First-principles data

Q: What does DFT (PBEsol) give for hcp Fe (P6$_3$/mmc) (remark: doubtful)?
A: The E − E$_{bcc}$ is -26.13 meV per atom.

Q: What does PET-OMAD-S (machine-learned potential) give for ω-Ta?
A: The E − E$_{bcc}$ is 232.7 meV per atom.

Q: What does LDA (VWN) give for In (Im-3m) (started as I4/mmm) (remark: doubtful: it includes the strain energy of another functional's geometry)?
A: The E − E$_{bcc}$ is 3.67 meV per atom.

Task: estimate the r2SCAN meta-GGA result for fcc Co (face-centered cubic starting structure) (remark: doubtful: it includes the strain energy of another functional's geometry).
Answer: E − E$_{bcc}$ 5.91 meV per atom

Q: What does r2SCAN meta-GGA give for Ag (R$\bar{3}$m) (remark: doubtful: it includes the strain energy of another functional's geometry)?
A: The E − E$_{bcc}$ is -28.02 meV per atom.